Simulation summary

Within rVV10, C6FI2N3O6 (space group C2) (+2% strain applied along the [001] axis) is found to have a strain energy of 0.191 meV atom⁻¹ and an applied uniaxial stress (σ > 0 for tension) of 0.158 GPa.
Within TM, Ba2Sr2Se3Te (space group I4/mmm) (8 GPa) is found to have a computed VBM–CBM gap of 1.45 eV.